Computed values

| compound | space group | case | method | remark | relative volume change [%] |
|---|---|---|---|---|---|
| Fe3GeO4 | I-42m | at 6 GPa | DFT-r2SCAN | not the ground state | -3.911 |
| oxygen | P4$_2$/mnm | 6 GPa | HSE06+D3 | - | -33.67 |
| Sc2TiInO6 | R3 | at 4 GPa | DFT-r2SCAN | - | -2.039 |
| CuCrTe$_2$ | R$\bar{3}$m | 2 GPa | DFT-PBEsol | - | -4.397 |
| FePt$_3$Ni$_{12}$ | P4/mmm | 8 GPa | DFT-r2SCAN | - | -3.255 |
| FeMnPt$_3$Ni | P4mm | 2 GPa | DFT-PBEsol | not the ground state | -0.946 |
| Tl$_4$MnSnF$_{12}$ | R$\bar{3}$m | 2 GPa | DFT-PBEsol | - | -7.145 |
| nitronium nitrate (N2O5) | P63/mmc | at 0.5 GPa | HSE06+D3 | - | -2.385 |
| Sc3Y2Ga2N7 | R3m | at 6 GPa | DFT-r2SCAN | - | -2.796 |
| Ti5Si | R32 | at 2.5 GPa | DFT-r2SCAN | - | -1.880 |
| MgMnSe$_2$ | P$\bar{4}$m2 | 3 GPa | DFT-PBEsol | - | -5.038 |
| Al$_5$NPAs$_3$ | R3m | 6 GPa | DFT-HSE06 | - | -5.814 |
| Ga$_7$AlTe$_2$Se$_6$ | P3m1 | 2 GPa | HSE06+D3 | - | -6.887 |
| Hf$_2$GaC | R3m | 4 GPa | DFT-r2SCAN | - | -2.564 |
| AgNiIn$_2$ | P3m1 | 16 GPa | DFT-r2SCAN | - | -13.89 |
| Rh$_8$Cu | I4/mmm | 12 GPa | DFT-r2SCAN | - | -4.041 |
| Ti$_2$Rh | I4/mmm | 10 GPa | DFT-r2SCAN | - | -5.101 |
| Pb$_5$S$_2$SeTe$_2$ | I4mm | 1 GPa | DFT-r2SCAN | - | -2.541 |
| Sc$_8$ZrN$_6$ | R$\bar{3}$ | 4.5 GPa | DFT-r2SCAN | - | -3.132 |
| SrPtGa$_2$Si | I4mm | 7.5 GPa | DFT-r2SCAN | - | -7.160 |
| C$_4$Cl$_3$CoO$_4$Ge | R3 | 1.5 GPa | r2SCAN+D3(BJ) | - | -9.970 |
| Ta$_2$RuCo | P4/mmm | 4 GPa | DFT-PBEsol | - | -1.525 |
| indium monosulfide | P6$_3$/mmc | 8 GPa | HSE06+D3 | - | -16.17 |
| C$_{16}$H$_6$Cl$_2$N$_4$ | P2$_1$/c | 1 GPa | r2SCAN+D3(BJ) | - | -6.256 |